Task: estimate the HSE06 on r2SCAN geometries result for a Zn atom (bonded to 4 O; 3.75 Å from the defect) at interstitial H (charge +1; as a hydroxyl; nearest metals Zn at 2.4 Å, Zn at 2.5 Å, Zn at 2.5 Å, Zn at 2.6 Å and Zn at 2.6 Å) in amorphous ternary oxide containing gallium and zinc in a mole ratio of 1 to 5 (remark: such values missed their lab check; a learned potential made the glass).
Answer: ⁶⁷Zn C_Q 20.4 MHz

Task: estimate the DFT (r2SCAN) result for a Zn atom (bonded to 4 O; 3.31 Å from the defect) at an O vacancy with one H 2.3 Å away (charge -1; as H on metal; the missing O was bonded to 1 In and 4 Zn; the metals nearest to the vacant site are Zn at 1.5 Å, Zn at 1.7 Å, Zn at 2.0 Å, Zn at 2.4 Å and In at 2.4 Å) in amorphous ternary oxide containing indium and zinc in a mole ratio of 1 to 5 (remark: such values missed their lab check; a learned potential made the glass; it may ionize in a larger cell; metals trap two of the electrons, and in HSE06 such forms are almost never as stable as charge +1).
Answer: ⁶⁷Zn C_Q -10.8 MHz and EFG asymmetry parameter η 0.46

Q: What does LAK on r2SCAN geometries give for a Zn atom (with a share of the trapped electrons; neighbours O at 1.94, 1.95 and 2.00 Å; nearest metal In at 2.61 Å; 3.31 Å from the defect) at interstitial H (charge -1; as a hydroxyl; nearest metals In at 2.5 Å, In at 2.6 Å, In at 2.8 Å, In at 2.9 Å and In at 3.3 Å) in amorphous ternary oxide containing indium and zinc in a mole ratio of 1 to 2 (remark: such values missed their lab check; a learned potential made the glass; metals trap two of the electrons, and in HSE06 such forms are almost never as stable as charge +1; includes a lasting rearrangement of the glass)?
A: The ⁶⁷Zn C_Q is 11.3 MHz and the EFG asymmetry parameter η is 0.43.

Task: estimate the DFT (r2SCAN) result for a Zn atom (neighbours O at 1.95, 1.96 and 2.05 Å; H at 1.64 Å; nearest metal Zn at 2.65 Å; 1.64 Å from the defect) at an O vacancy holding two H (charge +2; as one H on metal and a hydroxyl; the missing O was bonded to 1 Ga and 3 Zn; nearest metals Zn at 1.7 Å, Zn at 2.0 Å, Zn at 2.9 Å, Ga at 3.0 Å and Zn at 3.1 Å) in amorphous ternary oxide containing gallium and zinc in a mole ratio of 1 to 2 (remark: such values missed their lab check; a learned potential made the glass; includes a lasting rearrangement of the glass).
Answer: ⁶⁷Zn C_Q 15.3 MHz and EFG asymmetry parameter η 0.77

Task: estimate the DFT (r2SCAN) result for a Zn atom (bonded to 4 O at 1.92 to 2.04 Å) in amorphous In-Ga-Zn oxide (In:Ga:Zn = 1:3:6) (defect-free, quenched sample 6) (remark: such values missed their lab check; a learned potential made the glass).
Answer: ⁶⁷Zn C_Q 27.6 MHz and EFG asymmetry parameter η 0.53

Q: What does HSE06 on r2SCAN geometries give for a Zn atom (neighbours O at 1.98, 2.16, 2.17, 2.25 and 2.37 Å; H at 1.74 Å; nearest metal Zn at 2.48 Å; 1.74 Å from the defect) at an O vacancy holding one H (charge +1; as H on metal; the missing O was bonded to 1 In, 1 Ga and 2 Zn; nearest metals Zn at 1.8 Å, Zn at 1.9 Å, In at 2.2 Å, Ga at 2.3 Å and Zn at 3.4 Å) in amorphous oxide with a metal composition of In:Ga:Zn = 2:1:3 (remark: such values missed their lab check; a learned potential made the glass; the sign means little, as η is near 1)?
A: The ⁶⁷Zn C_Q is 9.6 MHz and the EFG asymmetry parameter η is 0.98.

Task: estimate the HSE06 on r2SCAN geometries result for a Zn atom (bonded to 4 O; 3.82 Å from the defect) at an O vacancy with one H 2.3 Å away (charge -1; as H on metal; the missing O was bonded to 2 Ga and 1 Zn; the metals nearest to the vacant site are Zn at 1.2 Å, Ga at 1.7 Å, Ga at 2.5 Å, Ga at 3.0 Å and Ga at 3.1 Å) in amorphous ternary oxide containing gallium and zinc in a mole ratio of 2 to 1 (remark: such values missed their lab check; a learned potential made the glass; metals trap two of the electrons).
Answer: ⁶⁷Zn C_Q 17.6 MHz